Simulation summary

Compound & Space group & Functional & Result \\
\hline
Ga2 Mg4 Y1 & No. 136 & DFT-r2SCAN & mean Mg Bader volume 9.9 Å^3 \\
Br1 Cl5 Cs2 Ir1 & No. 107 & r²SCAN+rVV10 & mean Cs Bader volume 34.8 Å^3; mean Ir Bader volume 14.3 Å^3; mean Br Bader volume 33.0 Å^3; mean Cl Bader volume 29.3 Å^3 \\